Computed values

* rhombohedral AlBAs₂ [R3m], under biaxial strain of +2% in the (0001) plane: TPSS energy relative to the unstrained cell 8.026 meV/atom, mean in-plane stress, positive in tension 3.361 GPa
* hexagonal Nb₃Co₂In₃ [P-62m]: HSE06 net magnetic moment 0.3 μB per atom
* rhombohedral ordered ZnS₀.₅Se₀.₅ [R3m], under biaxial strain of +1% in the (0001) plane: DD-RSH-CAM calculated smallest direct gap 3.050 eV
* Mg2Ag6B [Fm-3m]: HSE06 (remark: without LO-TO splitting) highest zone-center phonon frequency 480 cm⁻¹
* cubic LuAgZn₂ [Fm-3m]: PBEsol lowest optical phonon at the zone centre (negative if imaginary) 106.5 cm⁻¹
* tetragonal Mg₂LaNbO₆ [I4/m]: PBEsol calculated smallest direct gap 1.533 eV
* orthorhombic Sn₂CN₄ [Aea2]: HISS calculated smallest direct gap 3.762 eV
* tetragonal NbAl₂Mn₃ [P4/mmm]: PBEsol transverse speed of sound in a polycrystal 3.545 km/s, elastic Debye temperature 501.4 K